First-principles data

According to r2SCAN+rVV10, the (010) surface plane of orthorhombic ThBa2C6 (No. 65) has a work function Φ of 2.24 eV.
At the DFT (r2SCAN) level, the (001) surface of La2Ru2Ge (Immm) shows a work function Φ of 2.13 eV.
According to r2SCAN+rVV10, the (116) surface plane of tetragonal Cu2ThSi2 (No. 139) has a work function Φ of 3.97 eV.
At the DFT (r2SCAN) level, the (001) surface plane of B19 CdAu shows a work function Φ of 4.45 eV.
At the DFT-PBE level, the (10-12) surface of BaPd2 (P6/mmm) shows a work function Φ of 2.93 eV.
According to DFT (r2SCAN), the (101) surface plane of orthorhombic RhAcGe (No. 62) has a work function Φ of 2.17 eV.
At the DFT-PBE level, the (11-20) surface plane of hexagonal RhBaLi (No. 194) (same facet, different termination) shows a work function Φ of 3.03 eV.
According to DFT (r2SCAN), the (0001) surface of Hf2TaSe2S4 (R-3m) has a work function Φ of 5.48 eV.
According to DFT-PBE, the (221) surface plane of AuCu3-type Sn3Th (No. 221) has a work function Φ of 3.81 eV.
At the r2SCAN+rVV10 level, the (110) surface plane of orthorhombic RhLaSi2 (No. 63) shows a work function Φ of 2.96 eV.
At the r2SCAN+rVV10 level, the (001) surface of RuAsTe (P21/c) shows a work function Φ of 4.71 eV.
At the DFT (r2SCAN) level, the (100) surface of Ba2Pd2P2H (P21) shows a work function Φ of 1.46 eV.
According to DFT-PBE, the (111) surface plane of CrB-type PtTh has a work function Φ of 3.25 eV.
According to DFT-PBE, the (100) surface plane of tetragonal Ga2Th (No. 129) has a work function Φ of 3.50 eV.
At the DFT (r2SCAN) level, the (01-18) surface plane of rhombohedral Pt3OsB (No. 166) shows a work function Φ of 5.59 eV.
According to DFT-PBE, the (0001) surface plane of hexagonal Pt6Li3Rb (No. 189) has a work function Φ of 1.38 eV.
At the r2SCAN+rVV10 level, the (101) surface of TiSiSe (Pnma) shows a work function Φ of 4.13 eV.
According to r2SCAN+rVV10, the (11-20) surface plane of hexagonal AuBaH (No. 194) has a work function Φ of 2.37 eV.
At the DFT-PBE level, the (010) surface plane of orthorhombic YLu2ON2 (No. 71) shows a work function Φ of 2.21 eV.
According to DFT-PBE, the (10-10) surface plane of trigonal Cu2Pd (No. 164) has a work function Φ of 4.72 eV.
At the DFT (r2SCAN) level, the (11-20) surface plane of rhombohedral SnIn6Rh3 (No. 166) (same facet, different termination) shows a work function Φ of 4.09 eV.
At the DFT (r2SCAN) level, the (102) surface plane of tetragonal Pd2RaP2 (No. 129) shows a work function Φ of 4.00 eV.
At the r2SCAN+rVV10 level, the (111) surface plane of cubic Tl2Pt (No. 225) shows a work function Φ of 3.94 eV.
According to DFT (r2SCAN), the (110) surface plane of cubic AlTiRh2 (No. 225) has a work function Φ of 4.51 eV.
At the DFT (r2SCAN) level, the (001) surface of LaHfTa5Mo3 (P4/nmm) shows a work function Φ of 2.96 eV.
At the DFT-PBE level, the (100) surface plane of tetragonal Ta4N5 (No. 87) shows a work function Φ of 3.78 eV.
According to DFT (r2SCAN), the (10-12) surface plane of hexagonal Au2Ba (No. 191) has a work function Φ of 2.94 eV.
At the r2SCAN+rVV10 level, the (100) surface of Sc2OsTl (Fm-3m) shows a work function Φ of 3.63 eV.
At the DFT (r2SCAN) level, the (113) surface plane of tetragonal Al3AuIr5Zr (No. 123) shows a work function Φ of 4.55 eV.
According to DFT (r2SCAN), the (101) surface plane of monoclinic AgPtBa2 (No. 11) has a work function Φ of 1.92 eV.
According to r2SCAN+rVV10, the (0001) surface plane of hexagonal Th5Ba2Si12 (No. 191) has a work function Φ of 3.13 eV.
At the r2SCAN+rVV10 level, the (111) surface plane of monoclinic La3C2N2 (No. 12) shows a work function Φ of 1.83 eV.